First-principles data

PET-MAD-S 1.6 (machine-learned potential) gives ordered Ba0.5Sr0.5F2 (11-20) (R-3m) (6.4 Å thick layer) a surface energy σ of 0.57 J/m². GGA-PBEsol gives the (100) surface of PtPdSi (I-4m2) (8.1 Å film) a surface energy σ of 1.53 J/m². GGA-PBEsol gives alpha-elemental iron (110) (22.0 Å thick layer) (remark: doubtful: it includes the strain energy of another functional's geometry) a surface energy σ of 2.88 J/m². When Fe (Im-3m) is measured, the mean surface energy is 2.1 J/m² (generally measured just below the melting point). LDA gives the (100) surface of α-cristobalite-like CO2 (P41212) (4.0 Å film) (remark: doubtful: it includes the strain energy of another functional's geometry) a surface energy σ of -0.13 J/m². r²SCAN gives B20 manganese silicide (001) (P2_13) (4.5 Å thick layer) (remark: doubtful: it includes the strain energy of another functional's geometry) a surface energy σ of 1.72 J/m². SevenNet-0+D3(BJ) (machine-learned potential) predicts that CaIn2P2 (11-20) (P6_3/mmc) (8.0 Å thick layer) has a surface energy σ of 0.90 J/m². GGA-PBEsol gives ordered Ge0.5Si0.5O2 (010) (P2_1/c) (4.4 Å thick layer) (remark: doubtful: it includes the strain energy of another functional's geometry) a surface energy σ of 1.16 J/m². GGA-PBE gives the (100) surface of Pt2GeSi (Pmn21) (5.5 Å film) a surface energy σ of 1.22 J/m². GGA-PBE gives RuCoSi2 (110) (P4/mmm) (6.2 Å thick layer) a surface energy σ of 1.16 J/m². revPBE+D3(BJ) predicts that chalcopyrite-type zinc tin antimonide (110) (8.9 Å thick layer) (remark: doubtful: it includes the strain energy of another functional's geometry) has a surface energy σ of 0.71 J/m². vdW-DF predicts that ordered GaP0.5Sb0.5 (11-20) (R3m) (8.3 Å thick layer) (remark: doubtful: it includes the strain energy of another functional's geometry) has a surface energy σ of 0.45 J/m². MACE-MPA-0 (machine-learned potential) gives Mg2ZnO3 (010) (Immm) (8.6 Å thick layer) a surface energy σ of 0.73 J/m². MACE-MPA-0 (machine-learned potential) predicts that the (100) surface of Ti4O5 (I4/m) (13.3 Å film) has a surface energy σ of 1.14 J/m². LDA predicts that a (110) slab of InSb (indium(III) antimonide) (9.3 Å thick layer) (remark: doubtful: it includes the strain energy of another functional's geometry) has a surface energy σ of 0.54 J/m². GGA-PBEsol gives the (100) surface of HfTiO4 (C2/m) (10.0 Å film) a surface energy σ of 1.27 J/m². GGA-PBEsol predicts that In3P2Sb (100) (I-4m2) (6.6 Å thick layer) (remark: doubtful: it includes the strain energy of another functional's geometry) has a surface energy σ of 0.58 J/m². GGA-PBE predicts that the (110) surface of B2 TiZn (Pm-3m) (4.4 Å film) (remark: doubtful: it includes the strain energy of another functional's geometry) has a surface energy σ of 2.02 J/m². PBE+D3(BJ) predicts that wurtzite cadmium(II) selenide (10-10) (P6_3mc) (18.6 Å thick layer) (remark: doubtful: it includes the strain energy of another functional's geometry) has a surface energy σ of 0.46 J/m². GGA-PBE gives a (001) slab of GeSb (germanium antimonide) (Fm-3m) (8.6 Å thick layer) (remark: doubtful: it includes the strain energy of another functional's geometry) a surface energy σ of 0.28 J/m². GGA-PBEsol predicts that the (11-20) surface of wurtzite HgSe (P63mc) (6.5 Å film) has a surface energy σ of 0.18 J/m². PET-OMAD-S (machine-learned potential) predicts that the (100) surface of TiTaGeSi3 (C2) (6.4 Å film) has a surface energy σ of 2.06 J/m². GGA-PBE gives In2GaAlN4 (11-20) (P3m1) (6.7 Å thick layer) a surface energy σ of 1.24 J/m². LDA predicts that InAl4As4Sb (010) (Imm2) (4.1 Å thick layer) has a surface energy σ of 0.67 J/m². BLYP gives FeNiB2 (010) (Pmn2_1) (5.1 Å thick layer) a surface energy σ of 1.76 J/m².